crystal, symmetry, system, functional, result, observed
WTiO₄, "Cmmm, #65", "biaxial ε_∥ = -2%, (010) plane", GGA-PBE, a 6.543 angstrom; b-axis lattice constant 6.974 angstrom; c 2.811 angstrom; ρ_calc 7.654 g/cm³; mean NN distance 1.965 angstrom; shortest O–neighbor distance in the first coordination shell 1.933 angstrom, -
BeZn₃Te₄, "Cm, #8", uniaxial strain ∥ [001]: +3%, GGA-PBE, a 14.87 angstrom; b-axis lattice constant 8.482 angstrom; c 7.629 angstrom; ρ_calc 5.285 g/cm³; mean NN distance 2.569 angstrom; shortest Zn–neighbor distance in the first coordination shell 2.657 angstrom, -
Pb₃Sn₂Se₂Te₃, "I4mm, #107", at 6 gigapascals, GGA-PBE, a 4.341 angstrom; c 30.70 angstrom; ρ_calc 8.033 g/cm³; mean NN distance 2.998 angstrom; distance from Pb to its farthest first-shell neighbor 3.254 angstrom; relative volume variation -11.40 %, -
Ba3SrNi2O6, Cc, -, PBE+U, a 5.803 angstrom; b-axis lattice constant 11.38 angstrom; c 12.45 angstrom; conventional unit cell angle β 94.00 deg, -
h-BN, P63/mmc, -, rev-vdW-DF2, a 2.513 angstrom; c 6.568 angstrom; ρ_calc 2.295 g/cm³; mean NN distance 1.451 angstrom; shortest B–neighbor distance in the first coordination shell 1.451 angstrom; distance from B to its farthest first-shell neighbor 1.451 angstrom, "a = 2.5, c = 6.7 Å (hexagonal), density 2.25 g/cm³ (graphite-like, crystal specific gravity)"
MgZn₄S₅, "R3m, #160", at 8 gigapascals, LDA, a 3.681 angstrom; c 45.34 angstrom; ρ_calc 4.176 g/cm³; mean NN distance 2.246 angstrom; shortest Mg–neighbor distance in the first coordination shell 2.308 angstrom; distance from Mg to its farthest first-shell neighbor 2.347 angstrom, -
Sn2PtS5Se, Cm, +3% biaxial strain in the (100) plane, PBE+D3(BJ), a 18.73 angstrom; b-axis lattice constant 3.788 angstrom; c 5.712 angstrom; ρ_calc 5.505 g/cm³; mean NN distance 2.474 angstrom; shortest S–neighbor distance in the first coordination shell 2.388 angstrom, -
Nd₂O₃, "P3̄m1, #164", -, GGA-PBEsol, a 3.754 angstrom; c 5.959 angstrom; ρ_calc 7.682 g/cm³; mean NN distance 2.335 angstrom, "a = 3.829, c = 6.002 Å (hexagonal A-type), density 7.28 g/cm³ (hexagonal, theoretical density)"
LaNiGe, "P2₁/c, #14", -, GGA-PBE, a 6.115 angstrom; b-axis lattice constant 6.310 angstrom; c 7.640 angstrom; conventional unit cell angle β 122.2 deg, -
BaTmMn₂O₆, "Pmn2₁, #31", -, PBE+U, a 7.744 angstrom; b-axis lattice constant 5.648 angstrom; c 5.520 angstrom, -
Sb₂STe₂, "R3m, #160", "biaxial ε_∥ = +1.5%, (0001) plane", PBE+D3(BJ), a 4.207 angstrom; c 28.19 angstrom; ρ_calc 6.119 g/cm³; mean NN distance 2.914 angstrom; shortest Sb–neighbor distance in the first coordination shell 2.748 angstrom; distance from Sb to its farthest first-shell neighbor 3.199 angstrom, -
Pd₃AuSn₂, "P3̄m1, #164", uniaxial strain ∥ [11̄00]: -2%, GGA-PBEsol, a 4.492 angstrom; c 5.727 angstrom; ρ_calc 12.31 g/cm³; mean NN distance 2.704 angstrom; shortest Sn–neighbor distance in the first coordination shell 2.632 angstrom; distance from Sn to its farthest first-shell neighbor 3.135 angstrom, -